Computed values

When the point defect V_{Nb} (q = 0) in monoclinic Ge23 Hf7 Nb42 (Pm) (Nb-rich chemical potentials) is calculated with r²SCAN, the E_f is 0.00 eV.

We ran r2SCAN+rVV10 on the point defect V_{Te} (q = 0) in orthorhombic Ge1 Sr4 Te2 (Pbam) (Te-rich chemical potentials) and found that its E_f is 4.58 eV.